crystal  case  theory  remark  result
amorphous InZnO_x (In/Zn = 1/1)  In atom (bonded to 6 O; 2.61 Å from the defect) at interstitial H (charge +1; as a hydroxyl; nearest metals Zn at 2.5 Å, In at 2.6 Å, In at 2.6 Å, Zn at 2.6 Å and Zn at 2.9 Å)  r2SCAN  such values missed their lab check, which had only other elements; a learned potential made the glass; includes a lasting rearrangement of the glass  ¹¹⁵In quadrupolar coupling constant C_Q -181 MHz; quadrupolar asymmetry parameter η_Q 0.28
the reaction CH3CH2CH2* → CH3CHCH2* + H* on Co/Si-terminated CoSi(100)  -  optB88-vdW//rev-vdW-DF2  the same calculation in rev-vdW-DF2 missed its lab check  activation barrier relative to the adsorbed reactant 0.77 eV